Calculated properties

Q: What does DD-RSH-CAM give for As on O's site in Pb2ZrTiO6 [R3m] (on the 9b site with 1 Zr + 1 Ti + 1 Pb neighbours at a mean 2.19 Å) (remark: a further charge may be stable; this method missed its lab check)?
A: The most positive stable charge state is 5 e and the lower limit of the stable charge states is -1 e.

Task: estimate the HSE result for a P dopant on an Al site in ordered Sc0.125Al0.875N [Cm, #8] (an ordered alloy, on the 2a site with 4 N neighbours at a mean 1.91 Å).
Answer: most positive stable charge state 2 e

Task: estimate the DD-RSH-CAM result for an interstitial C atom in As2Se3 [C2/m, #12] (remark: a lower state may be missing; a charge may not be stable; this method missed its lab check).
Answer: most positive stable charge state 4 e

Task: estimate the HSE result for an interstitial Cl atom in BN [F-43m, #216] (remark: a lower state may be missing; a charge may not be stable; a further charge may be stable; this method missed its lab check).
Answer: most positive stable charge state 1 e

Task: estimate the r2SCAN with HSE06 band edges result for a Sc dopant on a Hf site in polar orthorhombic HfO2 [Pca21, #29] (remark: this method missed its lab check).
Answer: most positive stable charge state 1 e and lower limit of the stable charge states -1 e

Task: estimate the r2SCAN with HSE06 band edges result for a Si dopant on an As site in CuAu-ordered Ga0.5Al0.5As (an ordered alloy) (remark: this method missed its lab check).
Answer: most positive stable charge state 0.00 e and lower limit of the stable charge states -1 e

Q: What does HSE give for a Zn dopant on a Li site in ferroelectric LiNbO3 [R3c, #161] (remark: a further charge may be stable; this method missed its lab check)?
A: The most positive stable charge state is 1 e and the lower limit of the stable charge states is 0.00 e.

Task: estimate the DD-RSH-CAM result for an interstitial H atom in AlAs (remark: this method missed its lab check).
Answer: most positive stable charge state 1 e and lower limit of the stable charge states -1 e

Task: estimate the r2SCAN with HSE06 band edges result for a Cr dopant on a Zr site in monoclinic ZrO2 (remark: this method missed its lab check).
Answer: most positive stable charge state 2 e and lower limit of the stable charge states -2 e

Task: estimate the HSE result for interstitial Cr in InAl7N8 [Cm] (an ordered alloy) (remark: a lower state may be missing; a further charge may be stable; this method missed its lab check).
Answer: most positive stable charge state 3 e and lower limit of the stable charge states 0.00 e

Task: estimate the HSE result for a H dopant on a Se site in wurtzite CdSe [P63mc, #186] (remark: this method missed its lab check).
Answer: most positive stable charge state 1 e and lower limit of the stable charge states 0.00 e

Task: estimate the r2SCAN with HSE06 band edges result for an interstitial Ar atom in 3C-SiC (remark: the carriers may be the host's own; a lower state may be missing).
Answer: most positive stable charge state 2 e and lower limit of the stable charge states 0.00 e

Q: What does DD-RSH-CAM give for a W dopant on a Mg site in tetragonal MgF2 (remark: a further charge may be stable; the carriers may be the host's own; a charge may not be stable)?
A: The most positive stable charge state is 4 e.

Q: What does HSE give for a Cr dopant on a Si site in alpha-Si3N4 [P31c, #159] (on the 6c site with 4 N neighbours at a mean 1.74 Å) (remark: this method missed its lab check)?
A: The most positive stable charge state is 1 e.

Q: What does r2SCAN+rVV10 with HSE06 band edges give for an interstitial Ru atom in α-SnO [P4/nmm, #129] (remark: a lower state may be missing; a charge may not be stable; a further charge may be stable; this method missed its lab check)?
A: The most positive stable charge state is 2 e.

Q: What does r2SCAN with HSE06 band edges give for a Ti dopant on a Dy site in bixbyite Dy2O3 (on the 8a site with 6 O neighbours at a mean 2.28 Å) (remark: this method missed its lab check)?
A: The most positive stable charge state is 1 e and the lower limit of the stable charge states is -1 e.

Task: estimate the HSE result for a Rh dopant on a Si site in zinc-blende Ge0.5Si0.5.
Answer: most positive stable charge state 1 e and lower limit of the stable charge states -1 e

Q: What does HSE give for Co on Ba's site in tetragonal BaTiO3 [P4mm] (remark: the perfect host is probably unstable at 0 K; a charge may not be stable; the carriers may be the host's own; this method missed its lab check)?
A: The most positive stable charge state is 3 e.

Q: What does DD-RSH-CAM give for Ru on Sn's site in rutile SnO2 [P42/mnm]?
A: The most positive stable charge state is 2 e and the lower limit of the stable charge states is -1 e.

Task: estimate the r2SCAN with HSE06 band edges result for an interstitial Cu atom in B-Ta2O5 [C2/c, #15] (remark: a further charge may be stable; a lower state may be missing).
Answer: most positive stable charge state 3 e and lower limit of the stable charge states 0.00 e

Q: What does HSE give for interstitial F in trigonal Te [P3121] (remark: a lower state may be missing; this method missed its lab check)?
A: The most positive stable charge state is 1 e and the lower limit of the stable charge states is -1 e.

Q: What does DD-RSH-CAM give for a C dopant on an Al site in zinc-blende AlP (remark: a lower state may be missing; a further charge may be stable; this method missed its lab check)?
A: The most positive stable charge state is 1 e and the lower limit of the stable charge states is -1 e.

Task: estimate the r2SCAN with HSE06 band edges result for Cl on O's site in cubic Sc2O3 [Ia-3] (remark: this method missed its lab check).
Answer: most positive stable charge state 1 e and lower limit of the stable charge states -1 e

Task: estimate the DD-RSH-CAM result for a Co dopant on a Mg site in normal spinel MgAl2O4 (remark: a further charge may be stable; the carriers may be the host's own; a charge may not be stable; this method missed its lab check).
Answer: most positive stable charge state 3 e